DFT results

Mg incorporated on the Al sublattice in θ-aluminum oxide (C2/m, monoclinic) (charge 0, spin 1/2, on the Al site with 6 O at a mean 1.93 Å, about C1 symmetry, nucleus: O with 2 Al at 1.72 to 1.73 Å and 1 Mg at 1.96 Å, 2.85 Å from the atom with the most spin) was studied in DD-PBE0 on HSE06 geometries (remark: HSE06, which gave the structure, may spread the hole too far), where its isotropic ¹⁷O hyperfine coupling a equals -5.26 MHz, its axial ¹⁷O hyperfine coupling b (A∥ = a + 2b) equals -4.48 MHz, its quadrupole coupling eQVzz/h of ¹⁷O equals 3.14 MHz and its net spin on the atom (in its Voronoi cell) equals 0.023 electrons. H2 adsorbed on fluorinated wurtzite ZnO(10-10), with 11.9 F per nm² (coverage 0.75 per nm², intact) was studied in rev-vdW-DF2//r2SCAN+rVV10 (remark: not checked against measurements; the surface is metastable, as it has a lower form), where its adsorption energy (negative if bound) equals -0.07 eV. Within ωB97M-V//r2SCAN+rVV10, HNMe2 adsorbed on GaN(0001), with three Cl for every four top Ga atoms (coverage 0.95 per nm², intact) (remark: not checked against measurements; the slab has an unscreened polarization field) is found to have an adsorption energy (negative if bound) of -0.35 eV. The reaction Si-O + H2 → Si-H + H-O of one molecule with one Si-O bond in a-SiO₂ after densification (mean over 3 typical bonds) was studied in r2SCAN+rVV10 (remark: barely checked against measurements; the glass is a bond-switching model; probably about 0.2 eV too low, to judge by coupled cluster on molecules; at some sites a higher saddle may lie on the way), where its transition-state energy (relative to the free gas and the empty glass) equals 2.72 eV and its activation barrier (from the molecule's lowest state beside the bond) equals 2.59 eV.